- Cd3HgTe3S (space group Cm): SevenNet-l3i5 (machine-learned potential) enthalpy of formation -0.4 eV per atom
- ordered Ta0.5Nb0.5As0.5P0.5 (space group Cm, no. 8): LAK (remark: doubtful: it includes the strain energy of another functional's geometry) enthalpy of formation -0.8 eV per atom
- ordered In0.5Ga0.5S (space group P63mc, no. 186), nanosheet, thickness 1 layer: LDA (remark: doubtful: it includes the strain energy of another functional's geometry) enthalpy of formation -0.6 eV per atom
- zirconium tetrabromide (space group P2/c, no. 13): PET-OMAD-S+D3(BJ) (machine-learned potential) enthalpy of formation -1.6 eV per atom; vs expt.: ZrBr4 (cubic, Pa-3): formation enthalpy -760.7 kJ/mol (298 K)
- La-Pt compound LaPt5 (space group P6/mmm, no. 191): r2SCAN (remark: doubtful: it includes the strain energy of another functional's geometry) enthalpy of formation -0.8 eV per atom
- Zn3Mg3Te2Se4 (space group Cm, no. 8): PBEsol enthalpy of formation -0.8 eV per atom
- tetradymite-type Sb2SeTe2 (space group R-3m): r2SCAN (remark: doubtful: it includes the strain energy of another functional's geometry) enthalpy of formation -0.2 eV per atom
- PbTiSrBaO6 (space group Pmm2, no. 25): PBE enthalpy of formation -2.4 eV per atom